{"compound": "TiTa2NbC4", "space_group": "P4/mmm", "system": "neutral Ta-on-Nb antisite, 32-atom cell, from the pure elements", "method": "DFT-PBEsol", "ΔEf [eV]": -0.12}
{"compound": "(10-10) NiAs-type NbS surface", "system": "8.5 Å thick film", "method": "DFT (LDA)", "remark": "doubtful: it includes the strain energy of another functional's geometry", "surface energy per unit area [J m⁻²]": 1.29}
{"compound": "Sc3Au2Cu", "space_group": "P-3m1", "method": "PET-OMAD-S (machine-learned potential)", "C44 [GPa]": 34.06, "Poisson's ratio from the Hill-averaged bulk and shear moduli": 0.334}
{"compound": "Pd2NiTe2", "space_group": "Ibam", "system": "(010) surface, 5.6 Å film", "method": "r²SCAN+rVV10", "E_vac − EF [eV]": 4.65}
{"compound": "LiAlSi2O6", "space_group": "C2/c", "method": "HISS", "theoretical min. direct gap [eV]": 8.829}
{"compound": "(11-20) Ba2Pt6AlP surface", "space_group": "R-3m", "system": "13.1 Å thick film", "method": "WC", "DOS near EF (about ±0.2 eV) [states/eV per atom]": 0.474}
{"compound": "WRuNi2", "space_group": "P4/mmm", "system": "neutral Ni-on-Ru antisite, 32-atom cell, from the pure elements", "method": "DFT-PBEsol", "ΔEf [eV]": 0.40}
{"compound": "zinc-blende InAs", "system": "C substituting for As, 1 of 16 replaced", "method": "DFT-r2SCAN", "theoretical HOMO-LUMO gap [eV]": 0.000}